Q: What does r²SCAN+rVV10 give for MgCp2 adsorbed on amorphous SiO2 with 4.1 OH per nm² (coverage 0.69 per nm², intact) (remark: partly dissociated, with a bond stretched by over 18%; one small patch, and a learned potential made the glass; the surface is metastable, as it has a lower form)?
A: The shortest interfacial Mg-O bond, adsorbate Mg to substrate O is 2.04 Å, the largest-magnitude change in Mg-C bond length on adsorption (signed) is 1.261 Å and the largest change in C-C bond length on adsorption is -0.018 Å.